Computed values

triclinic Sr4BrCl3I4 (space group P1) by DFT (LDA) (remark: doubtful: it includes the strain energy of another functional's geometry) => energy of mixing from SrBrI and SrClI in the C2/m structure 32.46 meV/atom